DFT results

r2SCAN+rVV10//rev-vdW-DF2 gives dissociation of adsorbed CoCl₂ into CoCl* and Cl* on the Co/Si-terminated (100) surface of CoSi at a Cl precoverage of 8.5 nm⁻² (surface cell area 1.17 nm²) (remark: the same calculation in rev-vdW-DF2 missed its lab check on clean surfaces' barriers; the surface itself rearranges; the energy of spin polarization is rev-vdW-DF2's; the layer rearranges into a higher form than its reference, and a lower one may exist; an adsorbed state may be short-lived; the barrier may be too high, as the path starts above the reactants' lowest state; the products may have a lower form, or attract; only an estimate, as no saddle converged; the slab's lower magnetic state isn't used; may be off by tenths of an eV, from the treatment of spin) a reverse activation barrier from the separately adsorbed products of 0.37 eV.
r2SCAN+rVV10//rev-vdW-DF2 predicts that the reaction SiH₂Cl₂* → SiH₂Cl* + Cl* on Si-terminated IrSi(011) (axes b < a < c) precovered with 5.1 F per nm² (surface cell area 1.57 nm²) (remark: the same calculation in rev-vdW-DF2 missed its lab check on clean surfaces' barriers; only an estimate, as no saddle converged) has a reverse activation barrier from the separately adsorbed products of 1.18 eV.
r2SCAN+rVV10//rev-vdW-DF2 gives the reaction SiH2Cl2* → SiHCl2* + H* on Ni/Si-terminated NiSi(111) precovered with 8.6 CO per nm² (1.16 nm² cell) (remark: the same calculation in rev-vdW-DF2 missed its lab check on clean surfaces' barriers; the layer rearranges into a higher form than its reference, and a lower one may exist; the surface itself rearranges; the barrier may be too high, as the path starts above the reactants' lowest state) a reverse activation barrier from the separately adsorbed products of 1.52 eV.
RPBE//rev-vdW-DF2 gives the reaction CH3OH* → CH3* + OH* on Mo(110) precovered with 12.5 CO per nm² (1.12 nm² cell) a reverse activation barrier from the separately adsorbed products of 1.41 eV, a saddle-point energy with respect to the gaseous reactant of 2.53 eV and a difference in gas-referenced transition-state energy between the covered and clean surfaces (covered − clean) of 1.55 eV.
optB88-vdW//rev-vdW-DF2 predicts that the ALD surface step HCOOH* + O* → HCOO* + OH* on Ru(101̄5) with 8.9 nm⁻² of preadsorbed O (surface cell area 1.35 nm²) (remark: the same calculation in rev-vdW-DF2 missed its lab check on clean surfaces' barriers; the layer rearranges into a higher form than its reference, and a lower one may exist; the search may have missed a lower arrangement of the layer; the top lies below the separated reactants or products) has a reverse activation barrier from the separately adsorbed products of 0.81 eV and a difference in gas-referenced transition-state energy between the covered and clean surfaces (covered − clean) of 1.11 eV.